crystal; space group; case; functional; result
Cu31Ba16TlO32; C2/m; -; HSE06; calculated band gap 2.37 eV
La3SbS6; P2_1; -; r²SCAN+rVV10; bulk modulus 45 GPa
Cd12CoAs23; P1; -; HSE06; calculated band gap 0.83 eV
Mo2Sm2C3; P2_1/c; -; r2SCAN; "shear modulus 73 GPa; Young's modulus 189 GPa"
CdMg2Se3; Cc; point defect As_Mg; the study of a defect in HSE06 (with r²SCAN+rVV10's lattice and size correction); "defect's donor level by HSE06, below the conduction-band bottom 0.80 eV; defect's acceptor level by HSE06, above the valence-band top 2.54 eV; defect's deepest level by HSE06, from the nearer band edge 0.80 eV"
ZnMg4Se5; P2_1; -; G₀W₀@r²SCAN (with r²SCAN's spin-orbit coupling added); "calculated least direct gap by G0W0 with spin-orbit coupling 4.08 eV; calculated excess of the least direct gap over the band gap by G0W0 with spin-orbit coupling 0.00 eV"
CaCu5-type Cu5Sr; P6/mmm; (21-30)-oriented surface; r2SCAN; work function 3.20 eV
MoB-type WB; -; (112)-oriented surface; r2SCAN; work function 4.78 eV